Simulation summary

HSE06-D3(BJ)//r2SCAN+rVV10 gives a full inhibitor layer of acetylacetone (enol) (bound by Hacac + OH* → C5H7O2* + H2O) on amorphous Al2O3 with 7.2 OH per nm² (1.11 nm² cell, 3.6 molecules per nm²) (remark: r2SCAN+rVV10 missed its lab check on layers' densities and losses; one patch of a glass that a learned potential made; the slab has a lower form) a mean reaction energy per molecule of -0.31 eV and a reaction energy of putting back the most weakly held molecule of 0.13 eV.
HSE06-D3(BJ)//r2SCAN+rVV10 with a CCSD(T) cluster correction gives the etch step (*O)3Si(CH3) + H2O(g) → (*O)2Si(CH3)(OH) + *OH (H2O breaking the Si-O back bond) on a-SiO2 (4.1 Si-CH3/nm²) (at the Si that starts bonded to O at 1.62, O at 1.64, O at 1.67 and C at 1.85 Å, whose 1.62 Å bond breaks, 1.45 nm² cell) (remark: r2SCAN+rVV10 missed its lab check on barriers; may include the release of crowding strain; one patch of a glass that a learned potential made; one site of one small amorphous model) an activation barrier (from the adsorbed state) of 1.62 eV, a transition-state energy (relative to the separated reactants) of 1.29 eV and a reverse barrier of 0.92 eV.
r2SCAN + transition-state theory with a kT/h prefactor gives an O-vacancy defect close to the Al2O3-on-In0.5Ga0.5As(001) interface (In0.5Ga0.5As termination: As) (1.8 Å into the amorphous Al2O3 from interface 1, the upper As-terminated (001) face of In0.5Ga0.5As against Al2O3, total charge +1, reaction: H in the O vacancy → the vacancy + H on a nearby anion) (remark: one path at one site in one model; an end point may not be fully relaxed; more than one step, with one saddle converged; not checked against measurements) a log10 of the zero-point-corrected forward rate per second (at 125 °C) of -1.3 and a log10 of the zero-point-corrected forward rate per second (at 400 °C) of 4.7.
RPBE on rescaled r2SCAN geometries gives a free-standing 3.03 nm thick (110) film of Al3Sc (space group Pm-3m) (21 atomic layers, both faces Al-terminated) a density of states at the Fermi level of 0.405 states/(eV atom).
r2SCAN+rVV10 predicts that antipolar orthorhombic (Pbca) HfO2 with Al on 12.5% of the cation sites and compensating vacancies on 3.12% of the O sites, with the dopants filling adjacent cation planes in turn, normal to the polar phase's b axis (stress-free, Hf28Al4O62 cell) (remark: not checked against measurements) has an energy relative to the polar Pca21 phase of 4.5 meV per formula unit.
scalar-relativistic r2SCAN predicts that the beryllium–palladium neutral-atom pair in isolation (lowest electronic state found) has an energy of the next electron configuration found above the lowest (0.7 Å apart) of 0.53 eV, an energy of the next electron configuration found above the lowest (0.8 Å apart) of 0.51 eV and an energy of the next electron configuration found above the lowest (0.9 Å apart) of 0.79 eV.
binary-encounter-Bethe (BEB) theory on Hartree-Fock orbitals with an ωB97M-V threshold gives gaseous [GaH3]2 (name: gallium trihydride dimer) (remark: not checked against measurements) a peak total electron-impact ionization cross section of 8.09 Å² and an electron energy at the peak of the ionization cross section of 71 eV.
PBEsol predicts that the close-packed steps (A and B in turn) on the (0001) surface of hexagonal Ru (space group P6_3/mmc) (unreconstructed, one layer high, from the vicinal (01-16) surface with terraces 7.0 Å wide, mean of two alternating steps, mean over the Ru atoms with 9 neighbours within 3.15 Å) has an outward displacement from the bulk site (normal to the vicinal surface) of -0.07 Å, a mean change in its bond lengths from the bulk of -1.4 % and a centre of its occupied d states (relative to the Fermi level) of -2.84 eV.
ωB97M-V//ωB97X-D3(BJ) gives gaseous GeF(OH) (name: fluoro(hydroxo)germanium) a change in the cation's energy on relaxing from the neutral's geometry of -0.55 eV and a change in the anion's energy on relaxing from the neutral's geometry of -0.19 eV.
LDA gives polar orthorhombic (Pca21) HfO2 with Gd on 3.12% of the cation sites and F on 1.56% of the anion sites (stress-free, one quasi-random Hf31GdO63F cell, uniform polarization reversal with the polar and spacer layers swapping roles) (remark: not checked against measurements) an energy of the reversed state relative to the start, with the dopants left in place of 16.5 meV per formula unit and a spontaneous polarization (half the charge switched along c) of 55.3 μC/cm².
r2SCAN+rVV10 gives In-doped wurtzite AlN with In on 8.33% of cation sites ((0001) film at +3% biaxial strain, one quasi-random Al44In4N48 cell) (remark: not checked against measurements) a longitudinal sound speed along c at open circuit of 9.66 km/s.
RPA@PBEsol//r2SCAN+rVV10 predicts that AlMe2Cl adsorbed on fluorinated monoclinic ZrO2(-111), with 18.0 F per nm² (coverage 0.75 per nm², intact) (remark: not checked against measurements; counts from the monomer, though the vapour can be largely dimers; the surface is metastable, as it has a lower form; at best metastable, as a reacted form is lower in r2SCAN+rVV10; a bond of the surface opens) has an adsorption energy (negative if bound) of -1.30 eV.
ωB97X-D3(BJ) predicts that gaseous (CF3)2CO⁺ (doublet, cation of: hexafluoroacetone) has a Hirshfeld charge on each F atom of 0.02 e, a least positive Hirshfeld charge on one C atom of 0.20 e, a most positive Hirshfeld charge on one C atom of 0.31 e, a Hirshfeld charge on the O atom of 0.07 e, a Hirshfeld spin population on each F atom of 0.04 and a lowest Hirshfeld spin population on one C atom of 0.07.
r2SCAN predicts that wurtzite ZnO with Na on 4.17% of the cation sites and Y on 4.17% of the cation sites (stress-free, one quasi-random Zn44Na2Y2O48 cell) (remark: not checked against measurements) has a lattice constant a of 3.277 Å and a lattice constant c of 5.215 Å.
optB88-vdW//rev-vdW-DF2 predicts that CHC(O)O adsorbed on the Rh (111) facet (remark: the same calculation in rev-vdW-DF2 missed its lab check) has a formation energy (against CH4(g), H2O(g) and H2(g)) of 3.00 eV.
optB88-vdW//rev-vdW-DF2 predicts that the reaction Ti(CH3CH(CH2)CH3)(N(CH3)2)2Cl* → Ti(N(CH3)2)2Cl* + CH3CH(CH2)CH3* on Al-terminated Al3Ti(110) (remark: the same calculation in rev-vdW-DF2 missed its lab check) has an activation barrier from the adsorbed reactant of 0.53 eV.
detailed balance with unit sticking on rev-vdW-DF2 gives SiClF3 adspecies on the Si termination of TaSi2(10-12) (remark: this method missed its lab check on binding energies) a log10 of the desorption rate constant in s⁻¹ (200 °C) of 13.3, a log10 of the desorption rate constant in s⁻¹ (300 °C) of 13.6 and a log10 of the desorption rate constant in s⁻¹ (400 °C) of 13.8.
r2SCAN gives a Si-on-In substitution adjacent to antisite P on the In sublattice (Si_In–P_In) in zinc-blende InP (charge +1, Cs symmetry, local vibrational mode: the 7th highest of 10 found about its light atoms, in a phonon gap) (remark: the defect has a further local mode, which wasn't calculated; further local modes may be missing) a share of the mode's kinetic energy (on a P 2.21 Å from the defect's Si) of 0.33, a share of the mode's kinetic energy (on the defect's P) of 0.21, a share of the mode's kinetic energy (on a P 2.29 Å from the defect's Si) of 0.08, a share of the mode's kinetic energy (on the defect's Si) of 0.07, a share of the mode's kinetic energy (on a P 2.27 Å from the defect's P) of 0.04 and a share of the mode's kinetic energy (on a P 2.29 Å from the defect's P, the higher in share of 2 such) of 0.03.
PBEsol predicts that Os on Al's site paired with one Al vacancy in tetragonal Al3Os2 (space group I4/mmm) (remark: not checked against measurements; its lowest form is Os vacancy plus 2 × Os on Al's site; uses lower magnetic states in which it wasn't relaxed) has a binding energy (positive if they attract) (Os vacancy and 2 × Os on Al's site) of 1.68 eV.
ωB97M-V//PBE0-D3(BJ) gives the gas-phase reaction YCl2(NEtMe) → YCl2 + NEtMe (remark: not checked against measurements) a bond dissociation enthalpy at 298 K of 370.5 kJ/mol, a Gibbs energy of reaction at 298 K and 1 bar of 316 kJ/mol, a Gibbs energy of reaction at 500 K and 1 bar of 277 kJ/mol and a Gibbs energy of reaction at 700 K and 1 bar of 239 kJ/mol.
HSE06 ΔSCF on r2SCAN geometries gives an O atom (neighbours Zn at 1.99 Å (which has 4 O), In at 2.05 Å (5 O), In at 2.12 Å (5 O); 3.88 Å from the defect) at an O vacancy holding two H (charge 0; as two H on metals; the missing O was bonded to 1 In and 3 Zn; nearest metals Zn at 2.0 Å, Zn at 2.1 Å, In at 2.4 Å, Zn at 2.6 Å and Zn at 2.6 Å) in amorphous In-Zn-O with In:Zn = 1:5 (remark: not checked against measurements; a learned potential made the glass) a core-level O 1s binding-energy shift (relative to its element's mean in the defect-free film) of -0.26 eV.
r2SCAN predicts that zinc diffusion along the Σ5 (310)[001] symmetric tilt grain boundary in fcc copper (remark: this method missed its lab check) has an activation energy including any defect formation (along [001]) of 0.81 eV.
r2SCAN predicts that an H-occupied O vacancy in amorphous Ga-Zn oxide with Ga:Zn = 2:1 (charge +1, with H bonded to Ga at 1.79 Å, Ga at 1.79 Å, and 2.49 Å from the nearest O) (remark: a learned potential made the glass; this method's wavenumbers just missed their lab check) has a highest harmonic wavenumber of H of 1237 cm-1 and a Bader charge of H of -0.48 e.
B2GP-PLYP-D3(BJ)//ωB97X-D3(BJ) gives the gas-phase dissociative ionization e⁻ + SiMe3(OEt) → SiMe2(OEt) + CH3⁺ + 2 e⁻ (remark: not checked against measurements) a thermochemical threshold energy at 0 K of 13.66 eV.